zincblende indium phosphide, carbon–vacancy defect pair (CP–VP), charge state +2 / DFT (r2SCAN) (remark: such values missed their lab check, which had only other elements; one k-point can split like atoms by about 0.3 eV) / initial-state In 3d binding-energy shift from the perfect crystal (one atom 5.0 Å from the defect's centre) 1.11 eV / initial-state P 2p binding-energy shift from the perfect crystal (mean over 4 atoms 5.4 Å from the defect's centre) 0.21 eV / initial-state P 2p binding-energy shift from the perfect crystal (mean over 3 atoms 5.6 Å from the defect's centre) 0.64 eV / initial-state P 2p binding-energy shift from the perfect crystal (one atom 6.2 Å from the defect's centre) 0.20 eV / initial-state P 2p binding-energy shift from the perfect crystal (one atom 6.4 Å from the defect's centre) 0.64 eV